First-principles data

formula & case & method & remark & result \\
\hline
H2 adsorbed on F-precovered Ir(111) with 13.6 F atoms per nm² & A = 1.03 nm² & rev-vdW-DF2 & this method missed its lab check on clean surfaces; it binds differently on the clean surface & adsorption energy penalty vs. the clean surface (positive = weaker binding) -0.81 eV \\
gas-phase reaction TeH(OEt) → Te + EtOH & - & r²SCAN-D4//PBE0-D3(BJ) & not checked against measurements; spin-orbit coupling is treated only roughly & ΔH_rxn at 298 K 49.4 kJ mol⁻¹ \\